Computed values

* PoPBr (P3m1): PET-MAD-S 1.6+D3(BJ) (machine-learned potential) Hill-averaged shear modulus GH 15.30 GPa, Young's modulus E in the Hill approximation 37.58 GPa, elastic stiffness coefficient c11 65.02 GPa, elastic stiffness coefficient c12 18.66 GPa, elastic stiffness coefficient c13 12.27 GPa, elastic stiffness coefficient c33 21.95 GPa
* Pt₅La₂Si₂ (P4/mmm), at the lattice parameters of Y₂Pt₅Si₂: PET-OMat-S (machine-learned potential) Hill-averaged shear modulus GH 56.67 GPa, Young's modulus E in the Hill approximation 154.9 GPa, elastic stiffness coefficient c11 250.2 GPa, elastic stiffness coefficient c12 146.1 GPa, elastic stiffness coefficient c13 169.9 GPa, elastic stiffness coefficient c33 277.0 GPa
* Ga₂In₂As₃Sb (Fmm2): SevenNet-0 (machine-learned potential) Hill-averaged shear modulus GH 18.49 GPa, Young's modulus E in the Hill approximation 48.83 GPa, Poisson's ratio (Voigt–Reuss–Hill average) 0.320, Vickers hardness predicted by an empirical model 2.792 GPa, isotropic aggregate VP 3.644 km/s, S-wave velocity of the polycrystalline material 1.873 km/s
* WZr₄C₄ (I4/m): PET-OMat-S (machine-learned potential) Hill-averaged shear modulus GH 134.1 GPa, Young's modulus E in the Hill approximation 326.3 GPa, elastic stiffness coefficient c11 391.4 GPa, elastic stiffness coefficient c12 98.87 GPa, elastic stiffness coefficient c13 93.24 GPa, elastic stiffness coefficient c33 373.9 GPa
* In₅P₃As₂ (C2): PET-OMat-S (machine-learned potential) Hill-averaged shear modulus GH 29.61 GPa, Young's modulus E in the Hill approximation 74.99 GPa, Poisson's ratio (Voigt–Reuss–Hill average) 0.266, Vickers hardness predicted by an empirical model 4.471 GPa, isotropic aggregate VP 4.355 km/s, S-wave velocity of the polycrystalline material 2.458 km/s
* Cu₇Ni₂ (P3̄1m): EAM (force field) Hill-averaged shear modulus GH 58.92 GPa, Young's modulus E in the Hill approximation 154.1 GPa, elastic stiffness coefficient c11 233.7 GPa, elastic stiffness coefficient c12 93.64 GPa, elastic stiffness coefficient c13 74.17 GPa, elastic stiffness coefficient c33 250.6 GPa
* Sn₃Zr₆N₂ (C2/m): MACE-MPA-0 (machine-learned potential) Hill-averaged shear modulus GH 50.66 GPa, Young's modulus E in the Hill approximation 133.2 GPa, Poisson's ratio (Voigt–Reuss–Hill average) 0.315, isotropic aggregate VP 5.052 km/s, S-wave velocity of the polycrystalline material 2.625 km/s, Debye temperature from elastic constants 327.1 K
* Mo₅AlTiTa (I4mm): PET-OMat-S (machine-learned potential) Hill-averaged shear modulus GH 55.75 GPa, Young's modulus E in the Hill approximation 152.6 GPa, elastic stiffness coefficient c11 278.4 GPa, elastic stiffness coefficient c12 147.4 GPa, elastic stiffness coefficient c13 160.7 GPa, elastic stiffness coefficient c33 242.6 GPa
* Pd₂Co₂Fe₇Mn₃ (P4mm): SevenNet-l3i5 (machine-learned potential) Hill-averaged shear modulus GH 76.76 GPa, Young's modulus E in the Hill approximation 208.7 GPa, elastic stiffness coefficient c11 330.0 GPa, elastic stiffness coefficient c12 156.6 GPa, elastic stiffness coefficient c13 233.6 GPa, elastic stiffness coefficient c33 374.1 GPa
* NiPt₆Fe (P4/mmm): MACE-MPA-0 (machine-learned potential) Hill-averaged shear modulus GH 87.10 GPa, Young's modulus E in the Hill approximation 233.4 GPa, maximum phonon frequency at Γ (simulation cell) 214.4 1/cm, Poisson's ratio (Voigt–Reuss–Hill average) 0.340, isotropic aggregate VP 4.461 km/s, S-wave velocity of the polycrystalline material 2.198 km/s
* SnGe (F-43m): PET-OMAD-S (machine-learned potential) Hill-averaged shear modulus GH 25.38 GPa, Young's modulus E in the Hill approximation 64.96 GPa, energy difference ΔE with respect to the P21 phase -67.03 meV/atom, Poisson's ratio (Voigt–Reuss–Hill average) 0.280, Vickers hardness predicted by an empirical model 3.832 GPa, isotropic aggregate VP 3.860 km/s
* VNbK₂S₄ (P6̄m2): DFT (LDA) Hill-averaged shear modulus GH 54.62 GPa, Young's modulus E in the Hill approximation 134.8 GPa, elastic stiffness coefficient c11 154.0 GPa, elastic stiffness coefficient c12 53.64 GPa, elastic stiffness coefficient c13 39.81 GPa